Calculated properties

* CdN2Zr (R-3m), C-on-N substitution, site fraction 1/14: DFT (LDA) (remark: doubtful: it includes the strain energy of another functional's geometry) ΔE_sub 3.91 eV
* indium metal (I4/mmm), (001)-oriented surface, film thickness 6.8 Å: DFT (r2SCAN) mean NN distance 3.289 Å, film thickness measured between the outermost atomic centers 4.472 Å
* TiNiSi4 (R-3m), neutral Si-on-Ti antisite, 24-atom cell, from the pure elements: DFT-PBE (remark: doubtful: it includes the strain energy of another functional's geometry) formation energy E_f 3.28 eV
* C4HfNbTa2 (Cmmm), neutral Ta-on-Nb antisite, 32 atoms per supercell, pure elements as reference: DFT (r2SCAN) formation energy E_f -0.11 eV
* CGe2Si (P3m1), neutral Ge vacancy (next to 1 C), 32-atom host supercell: DFT (r2SCAN) density of states within about 0.4 eV of the Fermi energy 0.130 states/eV per atom
* AlAs2In2P (Cm), (010)-oriented surface, film thickness 8.2 Å: DFT (LDA) ionisation energy 5.38 eV
* α-germanium(II) telluride (R3m), (11-20)-oriented surface, film thickness 12.7 Å: MS2 electron affinity 4.21 eV; vs experiment: GeTe (R3m): electron affinity = 4.2 eV (2e+20 carriers per cm³, from Al-Al2O3-GeTe junction, tunnelling)
* AuCuSn2 (P-6m2), (11-20)-oriented surface, film thickness 6.3 Å: DFT-PBEsol electron work function 4.34 eV
* Nb2Zr (Fmmm), (010)-oriented surface, film thickness 4.9 Å: revPBE electron work function 3.80 eV
* AlGa2Sb3 (P3m1), (11-20)-oriented surface, film thickness 8.8 Å: DFT-PBE surface formation energy 0.47 J m-2
* HgS4Zn3 (P-43m): DFT-PBEsol ΔHf -0.64 eV atom⁻¹
* bronze-phase titanium(IV) oxide, (100)-oriented surface, film thickness 5.8 Å: DFT (LDA) mean NN distance 1.821 Å, film thickness measured between the outermost atomic centers 4.044 Å, minimum interatomic distance 1.768 Å